formula, space group, system, method, remark, result
wurtzite GaN, P63mc, "Cd on Ga's site next to Mg on Ga's site, charge -1, spin 1/2, about Cs symmetry, nucleus: Cd with 4 N at 2.14 to 2.25 Å, part of the defect, 2.25 Å from the atom with the most spin", PBEsol on HSE06 geometries, -, net spin on the atom (in its Voronoi cell) 0.046 electrons
tetragonal rutile tin dioxide, -, "Ta–vacancy defect pair (Ta_Sn–V_Sn), charge -2, spin 1/2, about C1 symmetry, nucleus: Sn with 6 O at 2.06 to 2.08 Å, 3.57 Å from the atom with the most spin", DD-PBE0 on HSE06 geometries, the isotropic part lacks core polarization, isotropic ¹¹⁹Sn hyperfine coupling a 23.0 MHz; axial ¹¹⁹Sn hyperfine coupling b (A∥ = a + 2b) -0.83 MHz